DFT results

r2SCAN run on tetragonal Pt₅InP in P4/mmm, tetragonal, (001) surface plane, a half layer of P termination above 2 Pt finished: tensile surface stress τ averaged over in-plane directions = 1.4 N/m
r2SCAN+rVV10 with HSE06 band edges run on monoclinic AgCdInS₃ in Cm, monoclinic, F-on-S substitution, 2a site (0.5, 0, 0.25), most favorable growth conditions for the defect finished: formation energy in the +1 charge state with the Fermi level at the valence band maximum = 0.35 eV, formation energy in the 0 charge state with the Fermi level at the valence band maximum = 1.58 eV, formation energy in the -1 charge state with the Fermi level at the valence band maximum = 3.02 eV
r2SCAN run on hexagonal La₃MgAlS₇ in P6₃, hexagonal, (101̄0) surface plane, a half layer of Mg termination above S finished: theoretical surface band gap = 2.78 eV
r2SCAN with HSE06 band edges run on GaN (gallium nitride), Cr-on-Ga substitution finished: unpaired-spin count for q = +3 = 0.00, unpaired-spin count for q = +2 = 1, unpaired-spin count for q = +1 = 2, unpaired-spin count for q = 0 = 3